Compound; Space group; Theory; Hole self-trapping energy [eV]; Depth of the self-trapped hole's level [eV]
tetragonal CaFI; P4/nmm; r2SCAN+rVV10; 0.43; 1.40